Crystal, Symmetry, Theory, Remark, Magnetic moment [μB/atom]
rhombohedral Nd₁₄Cu₂P₆S₇, "R3̄m, rhombohedral", DFT (r2SCAN), 4f moments left out, 0.0
orthorhombic CuFeO(PO₄), "Pnma, orthorhombic", r2SCAN+U, -, 0.0
TiAlGe, Cmmm, DFT (r2SCAN), -, 0.0
hexagonal BSCl, "P6₃mc, hexagonal", HSE06+D3, -, 0.0
Ba6Ga2N6H3F, P-1, SCAN, -, 0.0
Mg2Cu3Al, R-3m, DFT (r2SCAN), -, 0.0
triclinic YZr₃Ni₅Sb₅, "P1, triclinic", DFT (r2SCAN), -, 0.0
TiTa4B10, C2/m, DFT (r2SCAN), -, 0.0
trigonal Bi₆CdTe₄, "P3m1, trigonal", r2SCAN+rVV10, -, 0.0
monoclinic RuAs₄, "C2/m, monoclinic", r2SCAN+rVV10, -, 0.0
monoclinic YSiHBrF₃, "Pm, monoclinic", DFT (r2SCAN), -, 0.0
hexagonal Y₃AlSi₅, "P6̄2m, hexagonal", DFT-PBEsol, -, 0.0